optB88-vdW//r2SCAN+rVV10 gives the reaction O-H* + HfCpCl3 → O-HfCl3* + CpH (HfCpCl3 = trichloro(cyclopentadienyl)hafnium) at a full inhibitor layer of butanethiol (bound by BuSH + OH* → C4H9S* + H2O; 3.3 per nm²) on a-HfO₂ slab with 6.7 surface OH per nm² (cell footprint 1.19 nm²) (remark: not checked against measurements; a surface atom is drawn up, over an unknown barrier; one patch of a glass that a learned potential made) a ΔE, separated reactants → adsorbed products of -0.04 eV.